Calculated properties

When a (010)-oriented surface of CuGeO3 in P2_1/c, monoclinic (slab thickness = 13.5 Å) is calculated with HISS, the VBM depth below vacuum is 8.77 eV.

We ran HSE06 hybrid DFT on the (100) surface of CaNi2O5 in Pmmn (3.6 Å film) and found that its VBM depth below vacuum is 6.64 eV.